First-principles data

HSE06 on r2SCAN geometries gives an O atom (bonded to 1 In, 1 Ga and 2 Zn; 2.86 Å from the defect) at interstitial H (charge -1; as a hydroxyl; nearest metals Ga at 2.5 Å, In at 2.6 Å, Zn at 2.8 Å, Zn at 2.9 Å and In at 3.1 Å) in amorphous InGaZnO4 (remark: such values missed their lab check; a learned potential made the glass; it may ionize in a larger cell; metals trap two of the electrons, and in HSE06 such forms are almost never as stable as charge +1) a ¹⁷O C_Q of -1.73 MHz.